Mg at the Σ7 (321)[-111] symmetric tilt grain boundary in fcc Rh, most stable site, one solute atom per 0.81 nm² / r2SCAN / smallest Mg-Rh spacing around the Mg solute 2.65 Å / Bader charge on the Mg solute atom 1.62 e / Voronoi cell volume of the Mg solute 15.2 Å^3
amorphous GaZnO_x (Ga/Zn = 1/5), Zn atom (bonded to 4 O; 3.40 Å from the defect) at an O vacancy (charge +2; the missing O was bonded to 4 Zn; nearest metals Zn at 2.1 Å, Zn at 2.4 Å, Zn at 2.6 Å, Zn at 3.0 Å and Ga at 3.2 Å) / r2SCAN (remark: such values missed their lab check; a learned potential made the glass; includes a lasting rearrangement of the glass) / QCC C_Q for Zn-67 29.5 MHz / EFG asymmetry parameter η 0.24
hydroxylated monoclinic ZrO2(-111), with 4.5 bridging OH per nm², C atom (bonded to 3 H and C) of intact adsorbed MeCHO, coverage 0.75 per nm² / r2SCAN ΔSCF on r2SCAN+rVV10 geometries (remark: its lab check passed, but had no case like this; a bond of the surface opens) / binding energy Eb of the carbon 1s level with respect to the vacuum level of the surface without adsorbates (calibrated to one measured line) 289.90 eV
cubic zinc selenide, Au_Zn defect, net spin 2 μB at charge +1 and 1 μB at charge 0 / r2SCAN / ΔQ (+1/0) 3.67 amu^½ Å / maximum ionic displacement between the +1 and 0 charge states 0.17 Å
wurtzite AlN with Ca on 16.7% of the cation sites and Hf on 16.7% of the cation sites, (0001) film at -1% biaxial strain, one quasi-random Al32Ca8Hf8N48 cell, uniform polarization reversal through the layered hexagonal structure / r2SCAN+rVV10 / average relative displacement of anions and cations on polarization reversal 1.180 Å / effective charge of an anion over its travel -2.99 e
reaction Al(iPr-amd)Cl2* → AlCl2* + iPr-amd* on Al-terminated Ni2Al3(10-11), iPr-amd: N,N'-diisopropylacetamidinate / harmonic transition-state theory on r2SCAN+rVV10//rev-vdW-DF2 (remark: the same calculation in rev-vdW-DF2 missed its lab check on barriers) / decadic logarithm of the forward rate coefficient in s⁻¹ at 200 °C 5.0 / decadic logarithm of the forward rate coefficient in s⁻¹ at 300 °C 6.6 / decadic logarithm of the forward rate coefficient in s⁻¹ at 400 °C 7.7 / log10 of the backward rate constant in site⁻¹ s⁻¹ at 300 °C and unit coverages 1.7 / log10 of the reaction probability per gas-surface collision at 300 °C 0.0
zinc-blende GaAs (space group F-43m), W on Ga's site, neutral, 1 unpaired electron, 1e20 defects/cm³ / HSE06 (partly with r2SCAN force constants) + T-matrix and Boltzmann transport (remark: the same calculation in r2SCAN missed its lab check; leaves out scattering by the defect's spin or reorientation; from a small supercell, whose images affect the defect strongly; the force constants are rough) / mode-averaged phonon-defect scattering rate at ν = 0.5 THz 0.063 ns⁻¹ / mode-averaged phonon-defect scattering rate at ν = 1 THz 1.0 ns⁻¹ / mode-averaged phonon-defect scattering rate at ν = 1.5 THz 6.9 ns⁻¹ / mode-averaged phonon-defect scattering rate at ν = 2 THz 42 ns⁻¹ / mode-averaged phonon-defect scattering rate at ν = 3 THz 40 ns⁻¹ / mode-averaged phonon-defect scattering rate at ν = 4 THz 12 ns⁻¹
gaseous Hf(OMe)4(thf), name: tetramethoxo(tetrahydrofuran)hafnium / ωB97X-D3(BJ) / Hirshfeld charge q(Hf) 0.78 e / Hirshfeld charge of the least positive methoxo (OCH₃) ligand -0.26 e / max. Hirshfeld charge per OMe ligand -0.23 e / Hirshfeld charge on the tetrahydrofuran ligand 0.21 e
MgZnSe2 (space group P-4m2, tetragonal), Cd_Zn defect, an ordered alloy, with the pure elements as reservoirs / HSE06 (remark: not checked against measurements) / ΔHf (EF = E_VBM + Eg/2) 0.32 eV / ground-state defect charge for EF − EV = Eg/2 0.00 e / ΔEf(q = 0) with the Fermi energy at the VBM 0.32 eV
gaseous Se(SH)2, name: bis(sulfanyl)selenium / G0W0@ωB97X-D3(BJ)//ωB97X-D3(BJ) / binding energy of occupied level 7 counted down from the HOMO, degenerate levels counted once 15.2 eV
HfSiO4 (space group I41/amd), vanadium (V, which isn't a vacancy) on Hf's site, charge 0, spin 1/2, about D2d symmetry, nucleus: O with 1 Si at 1.63 Å, 1 V at 2.05 Å and 1 Hf at 2.27 Å, 2.05 Å from the atom with the most spin, mean of 4 alike / DD-PBE0 on HSE06 geometries (remark: the sign means little, as η is near 1) / nuclear quadrupole coupling constant of ¹⁷O -4.28 MHz
gaseous SnF4(PH3), name: tetrafluoro(phosphine)tin / binary-encounter-Bethe (BEB) theory on G0W0 levels//ωB97X-D3(BJ) (remark: not checked against measurements) / k_ion (Maxwellian electrons, kBT = 2 eV) 5.9e-17 m³/s / k_ion (Maxwellian electrons, kBT = 3 eV) 8.4e-16 m³/s / k_ion (Maxwellian electrons, kBT = 5 eV) 8.4e-15 m³/s / k_ion (Maxwellian electrons, kBT = 10 eV) 6e-14 m³/s